[rev-vdW-DF2] WMo2Se3Te3 (space group No. 8), 2D slab, 1 layer: mh* (harmonic average over directions) = 0.626 m_0
[HSE] Ge2N2O (space group No. 36): theoretical E_gap = 4.53 eV